Mg2HfAu3 in P4/mmm by r2SCAN => states at the Fermi level 0.40 per eV per atom
InY2S in R3m by r²SCAN+rVV10 => states at the Fermi level 0.52 per eV per atom
PtCa3 in Cmcm by r²SCAN+rVV10 => states at the Fermi level 0.45 per eV per atom
V4C2SbAs in P-6m2 by r2SCAN => states at the Fermi level 0.40 per eV per atom
Pd8Cu2Al in C2/m by r2SCAN => states at the Fermi level 0.80 per eV per atom
Sn3Y5 in I4/mcm by r2SCAN => states at the Fermi level 0.52 per eV per atom
PaCr2Na3Te6 in C2/m by r²SCAN+rVV10 => states at the Fermi level 0.30 per eV per atom
Al3Pt2Ca2 in C2/m by r2SCAN => states at the Fermi level 0.32 per eV per atom
AuAgPd2 in P4/mmm by r2SCAN => states at the Fermi level 0.48 per eV per atom
Nb2Fe6B in I4/mmm by r2SCAN => states at the Fermi level 0.74 per eV per atom
In5CuPtLa in Imm2 by r2SCAN => states at the Fermi level 0.33 per eV per atom
Cr3MoV6 in P21/m by r2SCAN => states at the Fermi level 0.96 per eV per atom
thiospinel Ti2CuS4 in Fd-3m by r2SCAN => states at the Fermi level 0.46 per eV per atom
DyFe6Ge6 in Cmcm by r2SCAN => states at the Fermi level 0.35 per eV per atom
ZnNiNb in P-62m by r2SCAN => states at the Fermi level 0.47 per eV per atom
Zn2PtBaP in I4mm by r2SCAN => states at the Fermi level 0.31 per eV per atom
Mg6RhIr in Pmm2 by r2SCAN => states at the Fermi level 0.39 per eV per atom
BiPd9Nb2 in P4/mmm by r2SCAN => states at the Fermi level 0.57 per eV per atom
ZnPt2Pa in R-3m by r2SCAN => states at the Fermi level 0.91 per eV per atom
RhMnCa2O6 in P21/m by r²SCAN+U => states at the Fermi level 0.35 per eV per atom
GaAu2Sr2 in C2/c by r2SCAN => states at the Fermi level 0.64 per eV per atom
Sn4PtRh2 in C2/m by r2SCAN => states at the Fermi level 0.33 per eV per atom
Au6AgZr in C2/m by r2SCAN => states at the Fermi level 0.38 per eV per atom
Al2CuPt in Fm-3m by r2SCAN => states at the Fermi level 0.21 per eV per atom
Ga2AgMg in I4/mmm by r2SCAN => states at the Fermi level 0.28 per eV per atom
InNi6Te2 in I4mm by r2SCAN => states at the Fermi level 0.53 per eV per atom
Fe8Mo3Hf in P3m1 by r2SCAN => states at the Fermi level 0.63 per eV per atom
IrY2GeSi in C2/m by r2SCAN => states at the Fermi level 0.40 per eV per atom
Mn4ScSi2 in Cmmm by r2SCAN => states at the Fermi level 0.35 per eV per atom
IrNiO4 in Cmmm by r²SCAN+U => states at the Fermi level 0.26 per eV per atom
Hf4ScC3N2 in R-3m by r2SCAN => states at the Fermi level 0.14 per eV per atom
NiPtCu in P4/nmm by r2SCAN => states at the Fermi level 0.55 per eV per atom